Calculations on an O vacancy with added Cl near the interface of orthorhombic HfO2(100) on amorphous SiO2 (0.3 Å into the orthorhombic HfO2 from interface 1) with HISS (remark: one site in one model; a metastable level in HSE06; the passivant doesn't stay bonded at the defect; includes a wider rearrangement of the stack; its depth differs with its charge; the same calculation in HSE06 missed its lab check) yield a trap energy above the o-HfO2 valence band maximum, +3/+2 transition of 3.01 eV. Calculations on the band of the bend of OH bonded to two Hf (the 2nd highest in wavenumber of 4 such; one mode per cell) at the reacting site after the step O-H* + Si(nPr)Cl3 → O-Si(nPr)Cl2* + HCl on OH-covered monoclinic HfO2(-111) (2.3 terminal OH nm⁻², 2.3 bridging OH nm⁻²) (1.3 nm² per periodic cell) with GGA-PBEsol (remark: not checked against measurements; the product may have lower forms; rough, from few k-points) yield a sum of the two in-plane components of the infrared intensity per cell of 110 km/mol. With r²SCAN, we obtain for intermetallic CuPd (Pm-3m) (sheared along [1-11] on (110), cell otherwise free to relax) (remark: past the first instability in r2SCAN) a Cu–Cu distance for the most elongated Cu–Cu neighbor pair under 12.2% shear strain of 3.250 Å and a Cu–Cu distance for the most elongated Cu–Cu neighbor pair under 14% shear strain of 3.304 Å. Calculations on oxygen vacancy (V_O) in the vicinity of the Al2SiO5/GaN(0001) interface (1.1 Å into the amorphous Al2SiO5 from interface 2, the N face, (000-1), of GaN against Al2SiO5, total charge 0, reaction: among the atoms of the O vacancy + H2, a step that breaks Al-Si and H-H and forms Al-H, Al-H, Al-H, O-Si and Si-H) with RPBE (remark: one path at one site in one model; not checked against measurements) yield an initial-state energy relative to the isolated neutral site and gas-phase H2 of 0.54 eV and an energy of the final state with respect to the neutral site plus free H2 of 0.46 eV. With PBEsol ΔSCF on r2SCAN+rVV10 geometries, we obtain for an F atom (in F5W; bonded to W) of the adsorbed product of the step O-H* + WF6 → O-WF5* + HF on 4H-SiC(0001), with one OH on each top Si atom (coverage 1.02 per nm²) (remark: its lab check passed, but had no case like this; an idealized termination; the product may have lower forms; less sure, as electrons probably drifted into a level that the hole pulls down) a F 1s core ionization energy (relative to the vacuum level of the surface with no adsorbate, calibrated using one experimental peak) of 690.01 eV. With RPBE//rev-vdW-DF2, we obtain for SiH3N(CH3)2* → N(CH3)2* + SiH3* over CoSi(100) terminated by Co and Si, Cl precoverage 8.5 nm⁻² (slab cell with a surface area of 1.17 nm²) (remark: the surface itself rearranges; the layer rearranges into a higher form than its reference, and a lower one may exist; a lower path, on which other bonds change too, may exist; only an estimate, as no saddle converged; the reactant is unbound in this method, so this means little) an activation energy from the adsorbed reactant of 5.46 eV. With r2SCAN with semicore states, we obtain for a Ga atom (bonded to 5 O at 1.92 to 2.04 Å) in amorphous Ga-Zn-O with Ga:Zn = 5:1 (no defects, quench #4) (remark: such values missed their lab check; a learned potential made the glass) a ⁷¹Ga C_Q of 11.3 MHz. With HSE06 on r2SCAN geometries, we obtain for a Zn atom (bonded to 4 O; 3.70 Å from the defect) (the lower in coupling of 2 such) at an O vacancy with one H 2.3 Å away (charge -1; as H on metal; the missing O was bonded to 1 In and 4 Zn; the metals nearest to the vacant site are Zn at 1.5 Å, Zn at 1.7 Å, Zn at 2.0 Å, Zn at 2.4 Å and In at 2.4 Å) in amorphous In-Zn-O with In:Zn = 1:5 (remark: such values missed their lab check; a learned potential made the glass; it may ionize in a larger cell; metals trap two of the electrons, and in HSE06 such forms are almost never as stable as charge +1) a C_Q (e²qQ/h) of ⁶⁷Zn of -23.5 MHz. With ωB97X-D3(BJ), we obtain for the gas-phase reaction Hf(CH3O)(MeCp)2(CH3) + HOSiH2OSiH2OH → Hf(OSiH2OSiH2OH)(MeCp)2(CH3) + CH3OH (second reactant: a molecular model of a pair of neighbouring silanols; surface modeled: silica) a H-O distance (shorter reacting bond in the second reactant) of 0.96 Å, a H-O Mayer bond order (shorter reacting bond in the second reactant) of 0.94 and a H-O distance (longer reacting bond in the second reactant) of 0.97 Å. With DD-r2SCAN, we obtain for a Sc-on-Ti substitution in anatase TiO2 (I41/amd) (total magnetization (μB): 0 for q = +1, 1 for q = 0) (remark: the same atoms are lower as another defect; the spin is unsure; may be a broken-symmetry spin state; such values missed their lab check) a vertical emission energy for radiative capture of an electron by the defect in charge state +1 of 1.60 eV. With r2SCAN+rVV10, we obtain for a Si atom (in H2ISi; bonded to 2 H and I, and to O of the surface) of reacted SiH2I2 (split into H2ISi (on O and Zn) and I (on Zn)) on ZnO(10-10) (wurtzite, clean surface) (surface coverage 0.75 nm⁻²) (remark: other products may be lower) a bond length d(Si-H) of 1.47 Å, a bond length d(Si-I) of 2.59 Å, a distance from adsorbate Si to the bonded surface O atom of 1.61 Å and a height z (z = 0 at the top heavy atom of the adsorbate-free surface) of 1.8 Å. Calculations on In-doped wurtzite GaN with In on 16.7% of cation sites (film orientation (0001), +3% biaxial strain, single quasi-random Ga40In8N48 supercell, lowest unconstrained path located for switching 48 formula units) with HSE06 on r2SCAN+rVV10 geometries (remark: not checked against measurements) yield a polarization switching barrier of 95.1 meV per formula unit.